Simulation summary

Q: What does r2SCAN+U give for Cr3Ta8O24 in Pmm2 (remark: without scattering by electrons or spins; metallic, and in good metals electrons carry most of the heat; the lattice part leaves out scattering by electrons, so may be too high)?
A: The κl,avg (300 K, isotopically pure, BTE, r²SCAN+U) is 5.65 W/m-K.

Q: What does r2SCAN+U give for Na2Mn3O7 in P-1 (remark: without scattering by spins)?
A: The κl,avg (300 K, isotopically pure, BTE, r²SCAN+U) is 7.93 W/m-K.

Q: What does r2SCAN+U give for Mg4VO5 in C2/m (temperature: 300) (remark: without scattering by spins)?
A: The κl,avg (300 K, isotopically pure, BTE, r²SCAN+U) is 30.30 W/m-K, the r2SCAN+U phonon thermal conductivity in the a direction at 300 K from Boltzmann transport theory is 27.54 W/m-K and the κL along c at 300 K (r2SCAN+U, phonon BTE) is 25.71 W/m-K.